Within SevenNet-0+D3(BJ) (machine-learned potential), ordered Y2Si1.5Ge0.5O7 (#4) is found to have a cell volume per atom of 12.5 A^3/atom.